Simulation summary

Formula & Symmetry & Case & Functional & Remark & Result \\
\hline
a-InZnO (In:Zn = 5:1) & - & O atom (neighbours Zn at 1.92 Å (which has 4 O), Zn at 2.07 Å (5 O), In at 2.08 Å (5 O)), quenched structure 7, no defects, broadening of 1 eV, energy axis shifted so the ZnO peak matches experiment & LAK with a full core hole on r²SCAN geometries & not checked against measurements; a learned potential made the glass & peak absorption cross section at the oxygen K edge (1st peak out of 2) 1.02 Mb; O K-edge XAS peak cross-section (peak 2 of 2) 0.52 Mb \\
product adduct of the vapor-phase abstraction step RhH(CO)$_4$ + O → Rh(CO)$_4$ + OH & - & 2S+1 = 3 & r²SCAN-D4//ωB97X-D3(BJ) & not checked against measurements & enthalpy change from the free reactants at 298 K -237.5 kJ mol⁻¹ \\
polar o-phase (Pca21) Hf$_{0.5}$Zr$_{0.5}$O$_2$ (111) film with 5 layers of metal ions and vacuum on both sides & - & polar axis c, Hf and Zr in alternate planes, with 1 × (O replaced by N on the positive face and H⁺ added on the negative face) per 45 Å² cell & one-shot HSE06 on r²SCAN+rVV10 orbitals and geometries & not checked against measurements; sensitive to the arrangement of H; the k-mesh can miss a band edge & EA (bulk band edge, positive polar face) 1.88 eV \\
reaction TiCl4* + Al* → TiCl3* + AlCl* on Al-terminated γ-TiAl(110) precovered with 17.5 Al per nm² & - & lateral cell area: 1.37 nm² & harmonic transition-state theory on r²SCAN+rVV10//rev-vdW-DF2 & the same calculation in rev-vdW-DF2 missed its lab check on clean surfaces' barriers; the energy of spin polarization is rev-vdW-DF2's; the barrier may be too low, as DFT didn't follow the whole path; DFT didn't follow the whole path; the slab's lower magnetic state isn't used; may be too fast, as any rise to the separated fragments isn't counted & log10 of the forward rate constant in site⁻¹ s⁻¹ at 200 °C and unit coverages 9.0; log10 of the forward rate constant in site⁻¹ s⁻¹ at 300 °C and unit coverages 9.7; log10 of the forward rate constant in site⁻¹ s⁻¹ at 400 °C and unit coverages 10.3 \\
a Si dangling bond (backed by two Si and one O) near the interface of SiO2 on Si(001) & - & 1.2 Å into the Si from interface 1, total charge 0, reaction: Si• + H2 → Si-H + H & HISS & one path at one site in one model; the same calculation in HSE06 missed its lab check & reaction energy from isolated reactants to isolated products 0.83 eV \\
FeAl & Pm-3m, cubic & fully relaxed (112)[-1-11] shear deformation & r2SCAN meta-GGA & a lower, probably false magnetic state was set aside; run without spin, though a magnetic state lies lower at the highest stress; past the first instability in r2SCAN & true stress in shear at 10.5% strain 8.56 GPa; true stress in shear at 14% strain 10.9 GPa; true stress in shear at 17.5% strain 12.8 GPa; true stress in shear at 21% strain 14.5 GPa; true stress in shear at 24.5% strain 15.8 GPa; true stress in shear at 25.6% strain 15.9 GPa \\
*C$_2$H$_4$ → *CH$_2$CH + *H on the Hf/N-terminated HfN(100) facet & - & - & optB88-vdW//rev-vdW-DF2 & not checked against measurements & Δ$_r$E for separately adsorbed species 0.22 eV \\
amorphous As2Se3 & - & reaction As-Se + HF → As-F + H-Se of one molecule with one As-Se bond, at one 2.41 Å bond picked for a low transition state, with the attacked As bonded to 3 Se, and the leaving Se to 2 As at an angle of 89° to the bond, with the molecule beside it, before it reacts & r²SCAN+rVV10 & a learned potential made the glass & d(As–Se) between the attacked and leaving atoms 2.40 Å; distance of the molecule's fluorine atom from the attacked arsenic atom 3.09 Å; distance d(F–H) between the molecule's F and the H being transferred 0.96 Å; distance d(Se–H) between the leaving and transferred atoms 3.28 Å \\
α-In$_2$Se$_3$-type monolayer Al$_2$S$_2$Se (S-Al-Se-Al-S, bottom to top) & - & fixed-lattice homogeneous switching & DFT (PBEsol) & not checked against measurements & polarisation reversal barrier 36.80 meV per 5-atom cell \\
zinc-blende GaP & - & Nb incorporated on the Ga sublattice (NbGa), charge +1, spin 1/2, about D2d symmetry, nucleus: P with 4 Ga at 2.35 to 2.36 Å, 5.96 Å from the atom with the most spin, mean of 8 alike & DD-PBE0 on HSE06 geometries & - & atomic spin population (Voronoi partitioning) 0.003 electrons \\
reaction HI* → H* + I* on Al/Cu-terminated η2-CuAl(001) (axes b < c < a) & - & - & optB88-vdW//rev-vdW-DF2 & the same calculation in rev-vdW-DF2 missed its lab check; the saddle is mainly another motion than the bond's breaking & forward activation barrier from the adsorbed reactant 0.06 eV; transition-state energy referenced to the vapour-phase reactant -0.36 eV \\
AlSb & F-43m, cubic & Sr incorporated on the Al sublattice (SrAl), best-case growth conditions for incorporation, μ_Sr = -2.3 eV and μ_Al = -0.42 eV with the elemental standard states as zero & r²SCAN+rVV10 with HSE06 band edges + a polaron self-interaction correction & not converged with the cell's size; not checked against measurements & formation energy at the VBM for charge state 0 2.63 eV \\